Calculated properties

According to HSE06-D3//r2SCAN+rVV10, CF2 adsorbed on α-quartz SiO2(0001) with 9.7 F per nm² (coverage 0.70 per nm², intact) (remark: not checked against measurements; at best metastable, as a reacted form is lower in r2SCAN+rVV10) has an E_ad (negative values indicate attraction to the surface) of -0.19 eV.
At the one-shot HSE06 on r2SCAN+rVV10 orbitals and geometries level, a free-standing (111) slab of polar orthorhombic (Pca21) HfO2 with 5 cation layers (polar axis c, with 1 × (3 O replaced by 2 N) on each face per 45 Å² cell) (remark: not checked against measurements; the k-mesh can miss a band edge) shows an ionization energy at the positive polar face of 5.21 eV, an E_vac − E_CBM at the positive polar face of 1.60 eV, a P− surface electron affinity of 3.09 eV and a calculated band-gap energy (counting any surface states) of 3.6 eV.